Relaxed structures from a DFT study of CH3 adsorbed on Ni-terminated δ-Ni2Si(100) (axes b < a < c) precovered with 13.4 Si per nm²

They can include metastable forms and reference structures, such as a clean host or a free molecule. Learned potentials proposed many of the starting structures, and made any amorphous part.

A slab (CH3Ni48Si38), relaxed in rev-vdW-DF2 with the first 32 atoms held:
90
Lattice="10.2355 0 0 -0.551 10.2207 0 0 0 25" pbc="T T F"
Ni 0.311 1.679 6
Ni 7.85 4.234 6
Ni 5.154 6.789 6
Ni 2.457 9.344 6
Ni 4.737 0.949 6.646
Ni 2.041 3.504 6.646
Ni 9.58 6.059 6.646
Ni 6.883 8.614 6.646
Si 9.008 0.055 6.872
Si 6.311 2.61 6.872
Si 3.615 5.165 6.872
Si 0.918 7.72 6.872
Si 2.542 1.332 7.232
Si -0.155 3.887 7.232
Si 7.384 6.443 7.232
Si 4.687 8.998 7.232
Ni 8.507 2.226 7.459
Ni 5.81 4.782 7.459
Ni 3.114 7.337 7.459
Ni 0.417 9.892 7.459
Ni 6.777 0.401 8.104
Ni 4.081 2.956 8.104
Ni 1.384 5.511 8.104
Ni 8.923 8.067 8.104
Ni 0.762 2.154 8.508
Ni 8.3 4.709 8.508
Ni 5.604 7.264 8.508
Ni 2.907 9.819 8.508
Ni 9.268 0.329 9.154
Ni 6.571 2.884 9.154
Ni 3.874 5.439 9.154
Ni 1.178 7.994 9.154
Si 5.004 1.222 9.293
Si 2.303 3.786 9.305
Si 9.844 6.335 9.293
Si 7.146 8.893 9.319
Si 8.75 2.511 9.734
Si 6.067 5.071 9.686
Si 3.384 7.608 9.696
Si 0.697 10.148 9.713
Ni 2.814 1.616 9.884
Ni 0.108 4.163 9.909
Ni 7.641 6.718 9.92
Ni 4.942 9.258 9.932
Ni 7.204 0.892 10.59
Ni 1.857 6.055 10.647
Ni 9.428 8.535 10.639
Ni 4.591 3.487 10.682
Ni 0.292 1.617 11
Ni 7.69 4.179 11.135
Ni 5.038 6.658 11.196
Ni 2.382 9.185 11.152
Ni 4.667 0.931 11.554
Ni 2.005 3.425 11.562
Ni 9.551 6.021 11.551
Ni 6.85 8.53 11.597
Si 8.375 10.185 11.892
Si 3.517 5.082 11.983
Si 2.459 1.221 12.092
Si 6.221 2.525 12.057
Si 10.014 3.823 12.145
Si 7.335 6.343 12.147
Si 0.839 7.638 12.115
Si 4.62 8.958 12.175
Ni 8.531 2.15 12.415
Ni 0.312 9.912 12.571
Ni 3.085 7.342 12.839
Ni 5.803 4.71 12.88
Ni 6.683 0.348 13.035
Ni 1.309 5.371 13.049
Ni 3.864 2.787 13.198
Ni 8.858 7.899 13.227
Si 5.172 6.785 13.713
Si 7.791 3.99 13.808
Si 2.242 9.244 13.854
Si 0.022 1.365 14.038
Si 9.419 5.81 14.036
Si 4.544 0.755 14.051
Si 1.701 3.211 14.053
Si 6.811 8.545 14.095
Si 7.971 1.763 14.684
Si 2.87 6.019 14.696
Si 4.514 4.314 14.764
Si -0.063 9.191 14.793
Si 6.434 0.119 15.468
Si 0.92 5.033 15.523
H 5.921 3.16 16.491
C 5.199 3.989 16.49
H 5.695 4.892 16.879
H 4.366 3.734 17.163

A slab (CH3Ni48Si38), relaxed in rev-vdW-DF2 with the first 32 atoms held:
90
Lattice="10.2355 0 0 -0.551 10.2207 0 0 0 25" pbc="T T F"
Ni 0.311 1.679 6
Ni 7.85 4.234 6
Ni 5.154 6.789 6
Ni 2.457 9.344 6
Ni 4.737 0.949 6.646
Ni 2.041 3.504 6.646
Ni 9.58 6.059 6.646
Ni 6.883 8.614 6.646
Si 9.008 0.055 6.872
Si 6.311 2.61 6.872
Si 3.615 5.165 6.872
Si 0.918 7.72 6.872
Si 2.542 1.332 7.232
Si -0.155 3.887 7.232
Si 7.384 6.443 7.232
Si 4.687 8.998 7.232
Ni 8.507 2.226 7.459
Ni 5.81 4.782 7.459
Ni 3.114 7.337 7.459
Ni 0.417 9.892 7.459
Ni 6.777 0.401 8.104
Ni 4.081 2.956 8.104
Ni 1.384 5.511 8.104
Ni 8.923 8.067 8.104
Ni 0.762 2.154 8.508
Ni 8.3 4.709 8.508
Ni 5.604 7.264 8.508
Ni 2.907 9.819 8.508
Ni 9.268 0.329 9.154
Ni 6.571 2.884 9.154
Ni 3.874 5.439 9.154
Ni 1.178 7.994 9.154
Si 5.005 1.226 9.305
Si 2.3 3.785 9.293
Si 9.844 6.337 9.319
Si 7.145 8.893 9.293
Si 8.763 2.511 9.696
Si 6.085 5.054 9.686
Si 3.385 7.595 9.733
Si 0.657 10.185 9.713
Ni 2.81 1.619 9.884
Ni 0.091 4.156 9.932
Ni 7.645 6.714 9.92
Ni 4.949 9.275 9.909
Ni 7.295 0.903 10.648
Ni 1.852 5.965 10.59
Ni 9.363 8.596 10.639
Ni 4.583 3.495 10.681
Ni 2.396 9.321 11.001
Ni 5.107 6.627 11.135
Ni 0.156 1.595 11.152
Ni 7.726 4.111 11.196
Ni 4.66 0.908 11.562
Ni 2.027 3.433 11.554
Ni 9.497 6.022 11.598
Ni 6.846 8.585 11.551
Si 0.832 7.633 11.892
Si 6.234 2.508 11.983
Si 2.435 1.244 12.092
Si 3.535 5.071 12.057
Si 7.287 6.389 12.146
Si 4.626 8.928 12.145
Si 8.379 10.192 12.116
Si -0.191 3.817 12.175
Ni 3.036 7.356 12.416
Ni 0.443 9.788 12.571
Ni 8.513 2.198 12.841
Ni 5.739 4.771 12.878
Ni 6.64 0.319 13.049
Ni 1.336 5.414 13.034
Ni 3.924 2.731 13.198
Ni 8.758 7.994 13.227
Si 7.845 4.253 13.713
Si 4.913 6.716 13.809
Si 0.223 1.459 13.854
Si 6.642 8.441 14.036
Si 2.16 9.039 14.037
Si 4.463 0.594 14.054
Si 1.859 3.3 14.051
Si 9.514 5.984 14.095
Si 7.202 1.913 14.696
Si 2.679 6.777 14.684
Si 5.413 3.466 14.764
Si -0.257 9.375 14.793
Si 1.121 5.154 15.467
Si 5.774 10.132 15.524
C 5.058 4.138 16.49
H 4.183 4.803 16.496
H 5.93 4.695 16.866
H 4.866 3.293 17.169
